Calculated properties

Crystal & Symmetry & System & Method & Specific surface energy [J/m²] \\
\hline
Ba2CaB6O12 & #148 & (0001) surface & r2SCAN+rVV10 & 0.62 \\